DFT results

formula; system; functional; remark; result
a-HfO₂ with a surface OH coverage of 6.7 per nm²; "HfCl4 adsorbed on a full inhibitor layer of CF3C2H4SH (bound by CF3C2H4SH + OH* → C3H4SF3* + H2O; 3.3 per nm²), less one molecule per cell,, in-plane cell area 1.19 nm²"; transition-state theory on optB88-vdW//r²SCAN+rVV10; "not checked against measurements; one patch of a glass that a learned potential made; with estimated vibrations"; "Arrhenius parameter Ea of molecular desorption at 250 °C 1.54 eV; log10 k_des (k_des in s⁻¹) for desorption of the intact molecule at 150 °C -1.1; log10 k_des (k_des in s⁻¹) for desorption of the intact molecule at 250 °C 2.4; log10 k_des (k_des in s⁻¹) for desorption of the intact molecule at 350 °C 4.8"
bare Ru(0001); "H2 adsorbed on a full inhibitor layer of butanoic acid (bound by nPrCOOH → C4H7O2* + ½ H2; 6.3 per nm²), 1.57 nm² cell"; transition-state theory on rev-vdW-DF2//r²SCAN+rVV10; r2SCAN+rVV10 missed its lab check on layers' densities and losses; "Arrhenius parameter Ea of molecular desorption at 250 °C 0.26 eV; log10 k_des (k_des in s⁻¹) for desorption of the intact molecule at 150 °C 12.3; log10 k_des (k_des in s⁻¹) for desorption of the intact molecule at 250 °C 12.9"
bare TiN(100); "Mo(CO)6 adsorbed on a full inhibitor layer of acetic acid (bound by AcOH → C2H3O2* + ½ H2; 5.6 per nm²), less one molecule per cell,, 1.78 nm² cell"; transition-state theory on optB88-vdW//r²SCAN+rVV10; "not checked against measurements; with estimated vibrations"; "Arrhenius parameter Ea of molecular desorption at 250 °C 1.03 eV; log10 k_des (k_des in s⁻¹) for desorption of the intact molecule at 150 °C 7.4; log10 k_des (k_des in s⁻¹) for desorption of the intact molecule at 250 °C 9.7; log10 k_des (k_des in s⁻¹) for desorption of the intact molecule at 350 °C 11.3"
bare cubic TaN(100), distorted; pentakis(dimethylamido)tantalum adsorbed, 1.54 nm² cell; transition-state theory on r²SCAN+rVV10; "not checked against measurements; the adsorbed molecule has a nearly broken bond; the ideal slab's distortion is peculiar to this cell"; "Arrhenius parameter Ea of molecular desorption at 250 °C 2.79 eV; log10 of the prefactor of molecular desorption in s⁻¹ at 250 °C 22.3; log10 k_des (k_des in s⁻¹) for desorption of the intact molecule at 150 °C -10.9; log10 k_des (k_des in s⁻¹) for desorption of the intact molecule at 250 °C -4.6; log10 k_des (k_des in s⁻¹) for desorption of the intact molecule at 350 °C -0.3; log10 k_des (k_des in s⁻¹) for desorption of the intact molecule at 450 °C 2.8"
a-Al₂O₃ with a surface OH coverage of 7.2 per nm²; "diethylzinc adsorbed on a full inhibitor layer of aniline (bound by aniline + OH* → C6H6N* + H2O; 4.5 per nm²), less one molecule per cell,, in-plane cell area 1.11 nm²"; transition-state theory on optB88-vdW//r²SCAN+rVV10; "not checked against measurements; crowded by its periodic images; one patch of a glass that a learned potential made; the slab has a lower form; with estimated vibrations"; "Arrhenius parameter Ea of molecular desorption at 250 °C 0.59 eV; log10 k_des (k_des in s⁻¹) for desorption of the intact molecule at 150 °C 9.9; log10 k_des (k_des in s⁻¹) for desorption of the intact molecule at 250 °C 11.3; log10 k_des (k_des in s⁻¹) for desorption of the intact molecule at 350 °C 12.2"
a-SiO₂ with a surface OH coverage of 4.1 per nm²; "tetrakis(dimethylamido)hafnium adsorbed on a full inhibitor layer of octylphosphonic acid (bound by OctPO3H2 + OH* → PC8H18O3* + H2O; 4.1 per nm²), less one molecule per cell,, in-plane cell area 1.45 nm²"; transition-state theory on optB88-vdW//r²SCAN+rVV10; "not checked against measurements; one patch of a glass that a learned potential made; the reference layer relaxed to a lower form; the slab has a lower form; with estimated vibrations"; "Arrhenius parameter Ea of molecular desorption at 250 °C 0.99 eV; log10 k_des (k_des in s⁻¹) for desorption of the intact molecule at 150 °C 7.2; log10 k_des (k_des in s⁻¹) for desorption of the intact molecule at 250 °C 9.5; log10 k_des (k_des in s⁻¹) for desorption of the intact molecule at 350 °C 11.0"
Co(0001) (clean surface); "bis(cyclopentadienyl)cobalt adsorbed on a full inhibitor layer of butanethiol (bound by BuSH → C4H9S* + ½ H2; 6.1 per nm²), less one molecule per cell,, in-plane cell area 1.47 nm²"; transition-state theory on optB88-vdW//r²SCAN+rVV10; "not checked against measurements; its electronic state is in doubt; with estimated vibrations"; "Arrhenius parameter Ea of molecular desorption at 250 °C 0.57 eV; log10 k_des (k_des in s⁻¹) for desorption of the intact molecule at 150 °C 9.7; log10 k_des (k_des in s⁻¹) for desorption of the intact molecule at 250 °C 11.0; log10 k_des (k_des in s⁻¹) for desorption of the intact molecule at 350 °C 11.9"
W(110) + (2×1)-O(3-fold hollow) at θ = 1/2; "MoO2Cl2 adsorbed on a full inhibitor layer of (dimethylamino)trimethylsilane (bound by SiMe3(NMe2) → SiC3H9* + C2H6N*; 1.2 per nm²), less one molecule per cell,, in-plane cell area 1.70 nm²"; transition-state theory on rev-vdW-DF2//r²SCAN+rVV10; "not checked against measurements; with estimated vibrations"; "Arrhenius parameter Ea of molecular desorption at 400 °C 1.80 eV; log10 k_des (k_des in s⁻¹) for desorption of the intact molecule at 250 °C 1.0; log10 k_des (k_des in s⁻¹) for desorption of the intact molecule at 400 °C 4.8; log10 k_des (k_des in s⁻¹) for desorption of the intact molecule at 550 °C 7.3"
Cu(100) (clean surface); "tricarbonyl(trimethylenemethane)ruthenium adsorbed on a full inhibitor layer of aniline (bound by aniline → C6H6N* + ½ H2; 3.9 per nm²), less one molecule per cell,, in-plane cell area 1.01 nm²"; transition-state theory on optB88-vdW//r²SCAN+rVV10; "not checked against measurements; with estimated vibrations"; "Arrhenius parameter Ea of molecular desorption at 250 °C 0.72 eV; log10 k_des (k_des in s⁻¹) for desorption of the intact molecule at 150 °C 9.0; log10 k_des (k_des in s⁻¹) for desorption of the intact molecule at 250 °C 10.7; log10 k_des (k_des in s⁻¹) for desorption of the intact molecule at 350 °C 11.7"
bare Mo(110); "tris(tert-butoxy)(hydroxy)silane adsorbed on a full inhibitor layer of aniline (bound by aniline → C6H6N* + ½ H2; 2.6 per nm²), less one molecule per cell,, 1.54 nm² cell"; transition-state theory on rev-vdW-DF2//r²SCAN+rVV10; "not checked against measurements; with estimated vibrations"; "Arrhenius parameter Ea of molecular desorption at 250 °C 1.12 eV; log10 k_des (k_des in s⁻¹) for desorption of the intact molecule at 150 °C 6.3; log10 k_des (k_des in s⁻¹) for desorption of the intact molecule at 250 °C 8.9; log10 k_des (k_des in s⁻¹) for desorption of the intact molecule at 350 °C 10.6"
model native oxide of Mo: a-MoO₃, 4.1 OH nm⁻²; "MoO2Cl2 adsorbed on a full inhibitor layer of ethanol (bound by EtOH + OH* → C2H5O* + H2O; 3.4 per nm²), less one molecule per cell,, in-plane cell area 1.46 nm²"; transition-state theory on ωB97M-V//r²SCAN+rVV10; "not checked against measurements; one patch of a glass that a learned potential made; with estimated vibrations"; "Arrhenius parameter Ea of molecular desorption at 400 °C 0.69 eV; log10 k_des (k_des in s⁻¹) for desorption of the intact molecule at 250 °C 11.5; log10 k_des (k_des in s⁻¹) for desorption of the intact molecule at 400 °C 13.0"